First-principles data

When a Zr atom (bonded to 1 N at 2.02 Å and 7 O at 2.12 to 2.54 Å; bonded to the added N; 1.4 Å into the orthorhombic Hf0.5Zr0.5O2 from the interface) at an O vacancy with added N (charge +1; 0.6 Å into the orthorhombic Hf0.5Zr0.5O2 from the interface) in a stack of amorphous SiO₂ with an orthorhombic Hf₀.₅Zr₀.₅O₂(100) overlayer is calculated with r2SCAN ΔSCF on HSE06 geometries (remark: atoms' shifts narrowly missed their lab check; one small model of the interface; the alloy is an ordered stand-in; includes a wider rearrangement of the stack), the core-level Zr 3d binding-energy shift (relative to the same atom without the defect) is 0.05 eV.